Calculated properties

Within r²SCAN+rVV10, Ba2Sb2Se5 (P2_1) is found to have a formation energy of -1.26 eV per atom.
Within r²SCAN+rVV10, CaMnIn4Se8 (R3m) is found to have a formation energy of -0.88 eV per atom.
Sc2Te (I4/mmm) was studied in r²SCAN, where its formation energy equals -0.88 eV per atom.
TbPtGa (Pnma) was studied in r²SCAN, where its formation energy equals -1.22 eV per atom.
Hf3Ti3NiSb2 (P-62m) was studied in r²SCAN, where its formation energy equals -0.53 eV per atom.
Sr2ScPd4Sn3 (P-4m2) was studied in r²SCAN, where its formation energy equals -0.79 eV per atom.
Within r²SCAN, Cm2H4Te (R-3m) is found to have a formation energy of -0.88 eV per atom.
Within r²SCAN, TaVWMo3 (P2_1/m) is found to have a formation energy of -0.09 eV per atom.
Within r²SCAN, LiAgF4 (C2/m) is found to have a formation energy of -1.88 eV per atom.
Bi2Cu(SeO3)4 (P21/c) was studied in r²SCAN+U, where its formation energy equals -1.08 eV per atom.
Sr2IrGa7 (P-4m2) was studied in r²SCAN, where its formation energy equals -0.47 eV per atom.
Within r²SCAN, Sc5MgRh6 (Immm) is found to have a formation energy of -1.01 eV per atom.
TiV5Mn6 (Cmmm) was studied in r²SCAN, where its formation energy equals -0.20 eV per atom.
Within r²SCAN, SrPd4GaSn2 (R-3m) is found to have a formation energy of -0.62 eV per atom.
AgCu2GeSe4 (I-42m) was studied in r²SCAN, where its formation energy equals -0.27 eV per atom.
Within r²SCAN, FeZr2S4 (Cm) is found to have a formation energy of -1.51 eV per atom.